## CoPt2 in #71, keeping the RhPt2 lattice
r2SCAN results
mean nearest-neighbor separation: 2.693 Å
avg. NN distance at the Co site (12 neighbors): 2.747 Å

## Cd3Zn4Se7 in R3m, -1% biaxial strain in the (0001) plane
r2SCAN+D4 results
E_strained − E_unstrained: 1.644 meV atom⁻¹
average in-plane stress (tensile positive): -1.069 GPa

## MgPtIn in #216
HSE06 results
average volume per atom: 21.1 Å³ per atom

## IrSnTe in #14, biaxial ε_∥ = -1.5%, (001) plane
HISS+SOC results
average volume per atom: 21.6 Å³ per atom

## LaAuSe2 in #12, -3% (001) biaxial strain, out-of-plane dimension fixed
PBEsol results
remark: without LO-TO splitting
maximum zone-center phonon frequency (no LO-TO splitting): 251 cm⁻¹

## InGa2N3 in #119, -1.5% [001] uniaxial strain
PBEsol+D3(BJ) results
theoretical band gap: 0.76 eV

## LaNiCuGa in R3m
SG4 results
average volume per atom: 18.4 Å³ per atom

## Zr2AgAuZn2 in P-6m2, at 5 GPa
SOGGA results
density of states within about 0.2 eV of the Fermi energy: 0.491 states/eV per atom

## Li4PbSb2 in R-3m
PET-MAD-S 1.6 (machine-learned potential) results
heat of formation: -0.55 eV atom⁻¹

## Hg3ZnSe4 in #38, 2 GPa
r2SCAN results
average volume per atom: 26.8 Å³ per atom

## Cd2HgSeTe2 in C2
DD-PBE0 results
theoretical band gap: 0.83 eV

## Al3PSb2 in #119, biaxial ε_∥ = -1.5%, (001) plane
PET-OMAD-S (machine-learned potential) results
average volume per atom: 25.5 Å³ per atom

## LiZnAs in #216, keeping the LiZnP lattice
LDA results
polycrystalline Poisson's ratio ν (Hill average): 0.268
aggregate compressional wave velocity V_P: 5.679 km/s
transverse elastic wave velocity in the polycrystal: 3.197 km/s
Θ_D (elastic): 432.2 K

## MgSn3Se4 in #65
PBEsol results
lowest optical-branch frequency at the BZ center (negative for an imaginary mode): 44.80 cm⁻¹

## Ca2Ir2GaSi in #99
PET-MAD-S 1.6 (machine-learned potential) results
C44: 38.56 GPa
polycrystalline Poisson's ratio ν (Hill average): 0.181
aggregate compressional wave velocity V_P: 4.027 km/s
transverse elastic wave velocity in the polycrystal: 2.513 km/s
Θ_D (elastic): 300.8 K

## YTaSb in #129
PBEsol results
density of states within about 0.2 eV of the Fermi energy: 0.504 states/eV per atom
isotropic shear modulus μ (Hill approximation): 45.38 GPa
VRH Young's modulus: 120.4 GPa
C11: 149.5 GPa
C12: 135.1 GPa
C13: 68.02 GPa